Calculated properties

According to rev-vdW-DF2, WOCl4(g) + 2 H2O(g) -> W(s) + 3/2 O2(g) + 4 HCl(g) (remark: this method missed its lab check, putting depositions too far uphill) has a ΔE_rxn (electronic) of 8.61 eV, a Gibbs free energy of reaction at 200 °C and 1 bar partial pressure of each gas of 6.65 eV, a Gibbs free energy of reaction at 300 °C and 1 bar partial pressure of each gas of 6.32 eV and a Gibbs free energy of reaction at 400 °C and 1 bar partial pressure of each gas of 6.00 eV.

At the r2SCAN+rVV10//rev-vdW-DF2 level, the reaction Co(tmeda)Cl2(g) + chd(g) → Co(s) + tmeda(g) + C6H6(g) + 2 HCl(g) (chd: 1,3-cyclohexadiene, tmeda: tetramethylethylenediamine) (remark: this method missed its lab check, putting depositions too far uphill) shows a ΔE_rxn (electronic) of 1.35 eV, a Gibbs free energy of reaction at 200 °C and 1 bar partial pressure of each gas of -0.17 eV, a Gibbs free energy of reaction at 300 °C and 1 bar partial pressure of each gas of -0.42 eV and a Gibbs free energy of reaction at 400 °C and 1 bar partial pressure of each gas of -0.68 eV.

According to r2SCAN+rVV10//rev-vdW-DF2, the reaction Ni(iPr-amd)2(g) → Ni(s) + 2 CH3CH(CH3)NCHCH3(g) + 2 C2H2(g) + 2 HCN(g) + 3 H2(g) (iPr-amd: N,N'-diisopropylacetamidinate) (remark: this method missed its lab check, putting depositions too far uphill) has a ΔE_rxn (electronic) of 10.40 eV, a Gibbs free energy of reaction at 200 °C and 1 bar partial pressure of each gas of 3.29 eV, a Gibbs free energy of reaction at 300 °C and 1 bar partial pressure of each gas of 2.05 eV and a Gibbs free energy of reaction at 400 °C and 1 bar partial pressure of each gas of 0.81 eV.